Relaxed structures from a DFT study of interstitial O near the interface of Al2O3 on Ga-terminated GaAs(001)

They can include metastable forms and reference structures, such as a clean host or a free molecule. Learned potentials proposed many of the starting structures, and made any amorphous part.

A periodic cell (Al56As48Ga56H2O96, charge -1, net moment 1 μB), relaxed in r2SCAN:
258
Lattice="11.3358 0 0 0 11.3358 0 -0.0466 0.1965 31.2178" pbc="T T T"
Ga 8.601 8.748 0.122
O 1.769 4.1 0.196
Ga 2.625 8.899 0.206
Ga 8.202 2.768 0.275
Ga 0.144 11.314 0.317
Ga 5.82 5.503 0.359
Ga 5.264 0.502 0.494
Ga 2.864 2.942 0.989
As 0.991 7.397 1.27
As 9.863 4.301 1.388
As 7.088 7.27 1.499
As 4.131 10.071 1.729
As 9.829 10.149 1.689
As 1.372 1.343 1.935
As 6.985 1.469 1.869
As 4.434 4.389 1.992
O 1.541 6.15 2.348
Ga 8.493 5.721 2.925
Ga 11.275 2.976 3.033
Ga 5.645 8.599 3.02
Ga 11.188 8.649 3.038
Ga 8.445 0.079 3.223
Ga 2.808 11.352 3.324
Ga 5.751 2.932 3.361
Ga 2.924 5.639 3.397
As 9.906 7.097 4.442
As 9.89 1.551 4.537
As 1.393 4.208 4.631
As 7.179 4.412 4.598
As 4.278 7.241 4.582
As 1.342 9.904 4.582
As 7.043 9.94 4.551
As 4.25 1.476 4.652
Ga 11.285 0.062 5.944
Ga 11.324 5.717 5.938
Ga 8.492 8.496 5.917
Ga 5.665 0.039 6.015
Ga 8.512 2.926 6.009
Ga 5.671 5.768 5.978
Ga 2.792 8.559 6.016
Ga 2.789 2.834 6.067
As 9.879 9.96 7.345
As 1.365 1.417 7.43
As 7.074 1.496 7.396
As 4.235 4.328 7.377
As 9.914 4.334 7.408
As 1.377 7.132 7.397
As 7.075 7.153 7.407
As 4.215 9.981 7.411
Ga 5.631 2.904 8.806
Ga 11.295 2.882 8.809
Ga 2.817 5.732 8.796
Ga 8.469 5.716 8.821
Ga 5.64 8.566 8.812
Ga 11.296 8.571 8.8
Ga 2.794 11.364 8.848
Ga 8.488 11.385 8.775
As 4.221 1.471 10.219
As 9.882 1.451 10.221
As 1.389 4.31 10.178
As 7.042 4.309 10.239
As 4.208 7.167 10.224
As 9.869 7.159 10.217
As 7.069 9.997 10.199
As 1.376 9.958 10.264
Ga 8.423 2.827 11.636
Ga 2.767 2.885 11.591
Ga 11.314 5.732 11.577
Ga 5.627 5.762 11.631
Ga 8.449 8.577 11.635
Ga 5.655 11.388 11.625
Ga 2.796 8.551 11.701
Ga 11.303 11.402 11.668
As 9.902 4.281 12.942
As 4.16 4.323 12.963
As 7.013 1.434 13.116
As 1.387 1.507 13.07
As 1.346 7.099 13.069
As 6.994 7.227 13.067
As 4.269 10.002 13.071
As 9.888 9.954 13.07
Ga 8.496 5.733 14.255
Ga 2.901 0.143 14.446
Ga 5.491 2.91 14.4
Ga 11.282 2.957 14.451
Ga 2.776 5.661 14.452
Ga -0.021 8.559 14.504
Ga 8.428 11.279 14.508
Ga 5.557 8.579 14.622
As 6.987 4.415 15.577
As 9.869 1.463 15.805
As 9.836 7.025 15.829
As 1.584 9.954 15.783
As 4.005 7.144 15.907
As 4.116 1.637 15.999
As 1.358 4.291 15.965
As 7.091 9.93 16.113
Ga 8.221 2.872 16.882
Ga 0.214 0.169 16.978
Ga 5.614 5.767 17.058
Ga 5.808 0.384 17.209
Ga 0.16 5.96 17.309
Ga 8.2 7.984 17.356
Ga 2.362 2.701 17.617
Ga 2.651 8.55 17.656
O 6.983 1.774 17.89
O 0.909 7.659 17.902
O 6.658 7.105 17.967
H 5.024 4.693 18.06
O 1.257 1.221 18.209
O 8.699 3.689 18.448
O 11.149 10.384 18.43
O 4.313 8.391 18.638
O 4.779 11.218 18.683
Al 11.109 8.679 18.807
O 11.246 5.082 18.924
O 9.44 7.966 18.874
O 2.796 3.89 19.013
O 2.305 9.976 19.221
Al 7.537 2.439 19.493
Al 5.812 7.616 19.532
Al 1.103 11.277 19.556
Al 10.02 3.879 19.669
Al 4.005 9.75 19.771
Al 5.205 0.786 20.09
O 6.387 3.781 20.086
Al 4.377 4.054 20.061
Al 1.377 4.751 20.112
O 4.918 6.062 20.216
O 6.914 0.756 20.314
O 9.119 2.319 20.319
O 1.881 6.6 20.275
O 0.326 3.17 20.352
O 7.331 6.92 20.415
O 6.068 9.307 20.433
Al 8.876 7.683 20.58
O -0.008 8.604 20.589
O 4.345 2.23 20.673
Al 7.225 5.206 20.803
O 10.889 11.286 20.767
O 9.041 4.926 20.852
O 1.849 0.878 21.009
Al 3.463 6.695 21.034
O 8.734 9.368 21.105
O 3.822 8.448 21.157
Al 7.327 10.502 21.189
O 4.279 11.015 21.178
Al 9.733 1.132 21.348
O 3.09 4.665 21.273
Al 0.582 7.08 21.403
Al 10.402 9.803 21.578
Al 0.895 2.209 21.665
O 0.313 5.298 21.651
Al 3.389 1.183 21.807
O 9.889 7.144 22.046
O 8.561 0.248 22.218
Al 5.009 9.29 22.228
Al 9.993 5.27 22.381
O 6.756 5.22 22.524
O 10.765 1.84 22.62
O 2.156 2.757 22.812
O 6.461 10.339 22.831
O 3.539 6.561 22.912
Al 2.974 4.497 23.027
O 1.051 7.692 23.015
O 6.024 7.885 23.023
O 6.67 2.127 23.249
O 9.023 3.864 23.305
Al 5.385 6.197 23.316
O 10.745 9.698 23.315
O 3.981 0.865 23.45
Al 7.232 3.81 23.503
O 4.624 4.381 23.616
O 3.716 9.419 23.598
Al 7.647 0.361 23.739
Al 10.645 7.632 23.812
Al 2.646 7.927 23.791
Al 9.837 2.462 23.993
O 10.634 5.837 24.015
Al 7.122 8.88 24.068
O 1.486 0.699 24.266
Al 5.329 1.64 24.261
Al 0.373 10.682 24.46
Al 3.071 10.908 24.452
Al 1.535 2.585 24.598
O 2.017 4.46 24.553
O 8.234 10.205 24.55
O 8.765 7.822 24.657
O 8.748 1.408 24.828
O 11.154 3.089 24.949
O 1.752 9.704 25.019
O 6.816 4.231 25.149
O 5.292 6.3 25.071
O 6.409 0.51 25.192
Al 5.007 4.468 25.403
Al 10.868 4.809 25.377
O 4.683 2.66 25.515
O 2.318 7.197 25.473
Al 9.471 9.402 25.479
O 11.006 8.187 25.558
O 6.101 8.975 25.608
O 10.594 10.798 25.807
O 3.973 11.412 25.931
Al 2.237 5.473 26.02
Al 1.319 8.475 26.231
O 9.384 5.138 26.302
Al 5.852 7.352 26.328
Al 7.776 1.169 26.403
O 2.023 2.318 26.355
Al 5.636 10.545 26.361
Al 8.958 7.111 26.463
Al 3.697 1.748 26.597
O 3.75 4.873 26.633
Al 7.598 4.589 26.714
O 0.612 5.239 26.722
O 7.337 6.523 26.801
O 7.899 2.797 27.027
O 8.845 8.929 27.063
Al 10.521 11.114 27.535
O 6.665 0.185 27.596
O 4.62 7.254 27.578
Al 0.851 2.32 27.749
O 9.062 0.713 27.779
O 6.03 4.553 27.784
O 2.072 9.028 27.758
O 4.814 9.863 27.833
O 9.954 6.941 27.945
O 0.686 0.575 27.997
O 10.656 3.172 27.956
Al 10.388 5.191 28.049
O 4.339 1.701 28.213
Al 4.48 5.561 28.252
Al 9 2.672 28.409
Al 3.74 8.555 28.375
O 10.982 9.72 28.489
O 8.598 4.541 28.701
Al 9.612 8.574 28.719
Al 4.807 11.332 28.769
Al 1.399 10.379 28.903
O 2.949 5.479 29.027
O 1.859 2.872 29.08
Al 7.668 11.5 29.204
Al 6.924 4.862 29.285
O 2.999 11.32 29.279
Al 3.122 1.75 29.531
O 0.053 5.339 29.542
O 8.39 9.895 29.673
Al 1.688 4.614 29.753
O 5.625 5.997 29.753
O 8.279 1.876 29.864
O 3.573 8.536 30.06
O 5.99 11.483 30.074
H 10.82 1.028 30.388
O 9.646 7.743 30.383
O 1.16 10.173 30.689
O 6.937 4.243 30.925
O 3.938 1.996 31.048
Ga 10.734 6.291 31.042

A periodic cell (Al56As48Ga56H2O96, charge -1, net moment 1 μB), relaxed in r2SCAN:
258
Lattice="11.3358 0 0 0 11.3358 0 -0.0466 0.1965 31.2178" pbc="T T T"
Ga 8.124 2.69 0.199
O 1.736 4.109 0.242
Ga 8.667 8.691 0.169
Ga 2.556 8.816 0.242
Ga 5.746 5.497 0.29
Ga 0.138 11.282 0.321
Ga 5.259 0.471 0.494
Ga 2.854 2.921 0.99
As 9.792 4.16 1.229
As 7.013 7.27 1.437
As 1.238 7.172 1.493
As 4.096 10.064 1.705
As 9.903 10.077 1.74
As 1.339 1.356 1.938
As 6.953 1.465 1.873
As 4.356 4.461 1.962
Ga 8.312 5.525 2.661
Ga 11.187 2.998 2.981
Ga 2.682 5.872 3.05
Ga 5.601 8.609 3.002
Ga 0.106 8.707 3.074
Ga 8.456 0.062 3.195
Ga 2.859 0.092 3.301
Ga 5.713 2.996 3.334
O 9.829 6.22 3.38
As 9.852 1.58 4.512
As 1.299 4.393 4.451
As 4.164 7.248 4.477
As 6.996 9.979 4.517
As 4.242 1.571 4.635
As 7.139 4.467 4.567
As 1.433 10.048 4.63
As 10.169 7.383 4.669
Ga 11.279 0.144 5.938
Ga 2.728 2.992 5.928
Ga 5.59 5.822 5.901
Ga 8.408 8.57 5.932
Ga 5.655 0.116 5.994
Ga 8.5 2.995 5.968
Ga 2.832 8.622 6.009
Ga 0.064 5.806 6.05
As 4.206 4.382 7.333
As 9.877 10.009 7.322
As 1.363 1.542 7.365
As 7.085 1.557 7.372
As 9.912 4.386 7.39
As 7.011 7.182 7.371
As 4.237 10.047 7.405
As 1.461 7.209 7.459
Ga 2.785 0.116 8.791
Ga 8.496 0.107 8.763
Ga 11.287 2.939 8.799
Ga 5.617 2.953 8.767
Ga 2.863 5.782 8.832
Ga 8.447 5.766 8.785
Ga 5.64 8.62 8.812
Ga 11.302 8.632 8.799
As 4.217 1.525 10.194
As 9.888 1.502 10.214
As 1.391 4.36 10.171
As 7.032 4.356 10.212
As 4.233 7.223 10.248
As 9.86 7.204 10.187
As 1.384 10.039 10.236
As 7.079 10.047 10.187
Ga 5.653 0.101 11.606
Ga 2.767 2.93 11.583
Ga 8.413 2.872 11.617
Ga 5.643 5.802 11.638
Ga 11.307 5.781 11.562
Ga 8.456 8.621 11.624
Ga 11.304 0.114 11.662
Ga 2.788 8.609 11.686
As 9.902 4.319 12.925
As 4.164 4.361 12.959
As 1.393 1.547 13.065
As 7.011 1.475 13.104
As 1.341 7.147 13.053
As 7.01 7.266 13.065
As 4.271 10.046 13.058
As 9.895 9.992 13.062
Ga 8.503 5.764 14.254
Ga 2.899 0.175 14.445
Ga 5.487 2.939 14.398
Ga 11.281 2.992 14.444
Ga 2.769 5.7 14.438
Ga 11.312 8.591 14.501
Ga 8.425 11.311 14.496
Ga 5.56 8.617 14.61
As 6.992 4.44 15.571
As 9.871 1.489 15.798
As 9.844 7.049 15.83
As 1.586 9.977 15.78
As 4.008 7.178 15.891
As 4.119 1.66 16.001
As 1.367 4.314 15.96
As 7.098 9.953 16.106
Ga 8.218 2.888 16.88
Ga 0.208 0.182 16.979
Ga 5.611 5.792 17.044
Ga 5.806 0.394 17.208
Ga 0.164 5.969 17.311
Ga 8.201 7.998 17.358
Ga 2.361 2.708 17.617
Ga 2.653 8.563 17.656
O 6.985 1.781 17.886
O 0.914 7.667 17.905
H 5.015 4.723 18.043
O 6.657 7.119 17.966
O 1.253 1.227 18.213
O 11.15 10.387 18.428
O 8.699 3.691 18.452
O 4.311 8.389 18.645
O 4.781 11.219 18.684
Al 11.11 8.681 18.81
O 11.249 5.082 18.923
O 9.442 7.965 18.877
O 2.801 3.891 19.015
O 2.306 9.976 19.222
Al 7.54 2.436 19.492
Al 5.812 7.612 19.534
Al 1.104 11.278 19.556
Al 10.022 3.877 19.671
Al 4.005 9.747 19.779
Al 5.207 0.783 20.094
O 6.384 3.777 20.082
Al 4.378 4.048 20.07
Al 1.379 4.748 20.113
O 4.919 6.056 20.22
O 6.917 0.75 20.314
O 9.122 2.314 20.319
O 1.883 6.594 20.28
O 0.329 3.167 20.353
O 7.332 6.914 20.414
O 6.069 9.3 20.44
Al 8.879 7.675 20.583
O -0.009 8.598 20.593
O 4.347 2.226 20.681
Al 7.224 5.2 20.802
O 10.89 11.279 20.769
O 9.041 4.921 20.856
O 1.851 0.874 21.01
Al 3.465 6.689 21.039
O 8.735 9.36 21.108
O 3.823 8.443 21.164
Al 7.33 10.495 21.192
O 4.282 11.011 21.181
Al 9.735 1.126 21.35
O 3.09 4.657 21.279
Al 0.581 7.073 21.407
Al 10.402 9.797 21.582
Al 0.897 2.205 21.666
O 0.311 5.292 21.653
Al 3.39 1.177 21.814
O 9.887 7.136 22.055
O 8.566 0.237 22.22
Al 5.019 9.276 22.234
Al 9.993 5.26 22.387
O 6.752 5.205 22.522
O 10.769 1.835 22.621
O 2.159 2.743 22.818
O 6.47 10.327 22.837
O 3.544 6.553 22.917
Al 2.975 4.48 23.031
O 1.052 7.68 23.02
O 6.032 7.871 23.031
O 6.671 2.11 23.25
O 9.023 3.85 23.305
Al 5.386 6.183 23.323
O 10.747 9.686 23.318
O 3.983 0.854 23.458
Al 7.232 3.794 23.496
O 4.623 4.366 23.624
O 3.726 9.408 23.602
Al 7.651 0.341 23.743
Al 10.647 7.615 23.821
Al 2.649 7.921 23.792
Al 9.84 2.451 23.996
O 10.633 5.82 24.024
Al 7.131 8.86 24.081
O 1.488 0.688 24.278
Al 5.334 1.626 24.268
Al 0.377 10.668 24.461
Al 3.076 10.895 24.456
Al 1.534 2.571 24.609
O 2.014 4.444 24.554
O 8.24 10.188 24.566
O 8.765 7.806 24.677
O 8.757 1.386 24.825
O 11.152 3.078 24.961
O 1.756 9.686 25.009
O 6.819 4.214 25.143
O 5.296 6.281 25.078
O 6.412 0.494 25.198
Al 5.01 4.451 25.411
Al 10.866 4.799 25.395
O 4.685 2.643 25.524
O 2.321 7.184 25.47
Al 9.475 9.38 25.499
O 11.012 8.165 25.568
O 6.105 8.957 25.618
O 10.608 10.771 25.815
O 3.976 11.391 25.941
Al 2.234 5.462 26.011
Al 1.325 8.463 26.229
O 9.386 5.128 26.322
Al 5.848 7.335 26.336
Al 7.791 1.138 26.402
O 2.026 2.305 26.371
Al 5.639 10.524 26.37
Al 8.955 7.096 26.496
Al 3.701 1.728 26.605
O 3.742 4.86 26.636
Al 7.604 4.564 26.701
O 0.618 5.232 26.734
O 7.332 6.504 26.815
O 7.915 2.772 27.014
O 8.868 8.91 27.091
Al 10.539 11.084 27.542
O 4.598 7.235 27.571
O 6.685 11.478 27.596
O 9.081 0.684 27.769
Al 0.858 2.299 27.769
O 6.032 4.518 27.762
O 2.077 9.016 27.752
O 4.816 9.836 27.847
O 0.698 0.554 28.012
O 10.666 3.158 27.981
O 9.933 6.913 27.991
Al 10.393 5.171 28.093
O 4.343 1.673 28.222
Al 4.494 5.536 28.24
Al 9.005 2.633 28.401
Al 3.733 8.532 28.388
O 11.002 9.696 28.503
O 8.605 4.5 28.722
Al 9.646 8.546 28.765
Al 4.8 11.303 28.783
Al 1.412 10.351 28.923
O 1.854 2.845 29.114
O 3.019 5.395 29.099
Al 7.671 11.434 29.203
Al 6.926 4.838 29.265
O 3.004 11.297 29.295
Al 3.128 1.727 29.541
O 0.095 5.352 29.567
O 5.668 6.025 29.694
O 8.421 9.837 29.705
O 8.251 1.812 29.827
Al 1.704 4.587 29.784
O 3.504 8.495 30.067
O 5.993 11.437 30.079
H 10.803 0.993 30.395
O 9.778 7.723 30.464
O 1.161 10.149 30.705
O 6.848 4.184 30.887
O 3.935 1.981 31.058
Ga 10.836 6.247 31.144

A periodic cell (Al56As48Ga56H2O96, charge -2), relaxed in r2SCAN:
258
Lattice="11.3358 0 0 0 11.3358 0 -0.0466 0.1965 31.2178" pbc="T T T"
Ga 8.138 2.698 0.2
O 1.753 4.115 0.233
Ga 8.666 8.705 0.163
Ga 2.559 8.824 0.246
Ga 5.762 5.505 0.298
Ga 0.145 11.291 0.324
Ga 5.268 0.48 0.497
Ga 2.866 2.932 0.995
As 9.805 4.169 1.227
As 7.03 7.278 1.441
As 1.246 7.177 1.49
As 4.102 10.074 1.704
As 9.912 10.084 1.737
As 1.353 1.362 1.936
As 6.967 1.47 1.869
As 4.371 4.47 1.965
Ga 8.317 5.52 2.66
Ga 11.195 2.999 2.982
Ga 5.607 8.614 3.001
Ga 2.696 5.884 3.052
Ga 0.117 8.713 3.071
Ga 8.468 0.067 3.194
Ga 2.867 0.098 3.306
Ga 5.728 3.001 3.335
O 9.837 6.217 3.375
As 1.311 4.4 4.444
As 9.862 1.584 4.516
As 4.175 7.256 4.485
As 7.006 9.984 4.511
As 4.255 1.577 4.633
As 7.151 4.474 4.573
As 1.442 10.052 4.634
As 10.178 7.388 4.662
Ga 11.281 0.14 5.943
Ga 2.734 2.994 5.923
Ga 5.594 5.821 5.905
Ga 8.414 8.567 5.92
Ga 5.663 0.116 5.993
Ga 8.503 2.994 5.973
Ga 0.068 5.809 6.043
Ga 2.834 8.622 6.016
As 4.208 4.382 7.337
As 9.878 10.003 7.323
As 1.369 1.544 7.357
As 7.09 1.556 7.379
As 9.919 4.389 7.386
As 7.018 7.184 7.364
As 4.244 10.048 7.403
As 1.463 7.207 7.463
Ga 2.786 0.116 8.785
Ga 8.498 0.099 8.767
Ga 5.615 2.949 8.769
Ga 11.291 2.938 8.793
Ga 2.863 5.778 8.837
Ga 8.449 5.765 8.78
Ga 5.647 8.619 8.81
Ga 11.301 8.625 8.8
As 4.218 1.518 10.202
As 9.895 1.499 10.208
As 1.389 4.357 10.178
As 7.034 4.357 10.206
As 4.239 7.223 10.244
As 9.86 7.198 10.195
As 1.387 10.038 10.23
As 7.08 10.044 10.198
Ga 5.649 0.093 11.618
Ga 2.762 2.921 11.587
Ga 8.407 2.861 11.603
Ga 5.64 5.796 11.634
Ga 11.3 5.771 11.573
Ga 8.454 8.611 11.631
Ga 11.302 0.106 11.657
Ga 2.786 8.604 11.677
As 9.892 4.305 12.933
As 4.162 4.356 12.959
As 1.387 1.537 13.071
As 7.014 1.474 13.102
As 1.342 7.146 13.051
As 7.005 7.255 13.073
As 4.265 10.034 13.069
As 9.895 9.986 13.065
Ga 8.496 5.752 14.263
Ga 5.475 2.92 14.391
Ga 11.271 2.979 14.449
Ga 2.75 5.682 14.43
Ga 2.896 0.168 14.452
Ga 11.308 8.578 14.498
Ga 8.407 11.293 14.491
Ga 5.559 8.607 14.618
As 6.979 4.422 15.575
As 9.859 1.47 15.799
As 9.839 7.043 15.835
As 1.578 9.969 15.787
As 4.004 7.151 15.889
As 4.107 1.658 16.009
As 1.362 4.3 15.963
As 7.097 9.94 16.118
Ga 8.207 2.869 16.879
Ga 0.187 0.162 16.989
Ga 5.595 5.76 17.055
Ga 5.791 0.383 17.195
Ga 0.154 5.952 17.302
Ga 8.187 7.975 17.373
Ga 2.338 2.688 17.633
Ga 2.654 8.529 17.628
O 6.969 1.771 17.895
O 0.917 7.644 17.909
O 6.641 7.081 17.982
H 4.993 4.689 18.061
O 1.212 1.211 18.237
O 11.128 10.362 18.436
O 8.691 3.675 18.455
O 4.3 8.379 18.65
O 4.771 11.2 18.68
Al 11.112 8.657 18.813
O 11.239 5.071 18.924
O 9.451 7.928 18.893
O 2.774 3.889 19.034
O 2.286 9.969 19.237
Al 7.532 2.432 19.493
Al 5.802 7.604 19.537
Al 1.084 11.263 19.563
Al 10.012 3.872 19.672
Al 3.979 9.739 19.773
Al 5.202 0.769 20.082
O 6.38 3.77 20.092
Al 4.368 4.042 20.062
Al 1.367 4.742 20.109
O 4.92 6.052 20.226
O 6.911 0.739 20.318
O 9.108 2.314 20.333
O 1.882 6.584 20.285
O 0.314 3.162 20.366
O 7.324 6.913 20.428
O 6.065 9.29 20.451
Al 8.876 7.662 20.589
O -0.004 8.592 20.6
O 4.341 2.214 20.67
Al 7.214 5.199 20.803
O 10.882 11.274 20.773
O 9.034 4.923 20.857
O 1.843 0.866 21.024
Al 3.463 6.677 21.044
O 8.732 9.351 21.109
O 3.814 8.434 21.168
Al 7.327 10.487 21.191
O 4.278 11.001 21.179
O 3.101 4.657 21.291
Al 9.731 1.122 21.353
Al 0.585 7.07 21.409
Al 10.398 9.788 21.58
Al 0.895 2.202 21.672
O 0.307 5.291 21.655
Al 3.39 1.165 21.805
O 9.884 7.134 22.062
O 8.562 0.231 22.22
Al 5.017 9.273 22.223
Al 9.99 5.26 22.386
O 6.75 5.205 22.526
O 10.767 1.824 22.628
O 2.152 2.749 22.824
O 6.467 10.324 22.839
O 3.544 6.55 22.926
Al 2.977 4.48 23.038
O 1.053 7.677 23.023
O 6.028 7.87 23.035
O 6.671 2.114 23.249
O 9.024 3.85 23.305
Al 5.385 6.183 23.327
O 10.745 9.684 23.318
O 3.982 0.858 23.454
Al 7.233 3.795 23.498
O 4.623 4.364 23.636
O 3.727 9.41 23.6
Al 7.647 0.341 23.74
Al 10.645 7.614 23.82
Al 2.65 7.923 23.792
Al 9.839 2.451 23.997
O 10.634 5.819 24.023
Al 7.126 8.865 24.078
O 1.49 0.688 24.279
Al 5.332 1.63 24.265
Al 0.377 10.668 24.455
Al 3.077 10.896 24.453
Al 1.534 2.573 24.609
O 2.012 4.448 24.559
O 8.238 10.191 24.565
O 8.767 7.808 24.674
O 8.755 1.386 24.821
O 11.152 3.077 24.962
O 1.756 9.686 25.005
O 6.826 4.218 25.145
O 5.301 6.283 25.082
O 6.409 0.497 25.192
Al 5.018 4.452 25.421
Al 10.871 4.8 25.393
O 4.691 2.643 25.529
O 2.323 7.188 25.473
Al 9.476 9.383 25.493
O 11.012 8.165 25.566
O 6.105 8.961 25.618
O 10.609 10.774 25.808
O 3.975 11.393 25.938
Al 2.237 5.466 26.016
Al 1.325 8.466 26.229
O 9.39 5.132 26.317
Al 5.854 7.34 26.337
Al 7.794 1.139 26.398
O 2.029 2.308 26.369
Al 5.641 10.53 26.371
Al 8.959 7.101 26.493
Al 3.702 1.728 26.606
O 3.744 4.862 26.636
Al 7.612 4.568 26.706
O 0.619 5.235 26.733
O 7.338 6.509 26.815
O 7.914 2.774 27.008
O 8.869 8.913 27.085
Al 10.543 11.089 27.536
O 4.604 7.243 27.57
O 6.696 11.48 27.587
O 2.081 9.022 27.748
O 9.09 0.695 27.758
Al 0.859 2.304 27.768
O 6.03 4.523 27.755
O 4.816 9.844 27.846
O 0.701 0.559 28.007
O 10.667 3.162 27.975
O 9.938 6.919 27.985
Al 10.396 5.177 28.089
O 4.345 1.673 28.222
Al 4.493 5.545 28.241
Al 9.007 2.635 28.394
Al 3.734 8.537 28.387
O 11.007 9.699 28.491
O 8.599 4.506 28.703
Al 9.647 8.554 28.761
Al 4.79 11.303 28.793
Al 1.412 10.355 28.923
O 1.861 2.856 29.105
O 3.003 5.423 29.077
Al 7.67 11.443 29.201
Al 6.922 4.837 29.262
O 2.999 11.307 29.295
Al 3.129 1.737 29.544
O 0.095 5.352 29.558
O 5.662 6.021 29.694
O 8.428 9.851 29.689
O 8.252 1.818 29.818
Al 1.706 4.598 29.779
O 3.508 8.514 30.064
O 5.995 11.442 30.073
H 10.815 1.003 30.392
O 9.779 7.738 30.453
O 1.16 10.151 30.701
O 6.855 4.184 30.881
O 3.947 1.993 31.053
Ga 10.837 6.26 31.138
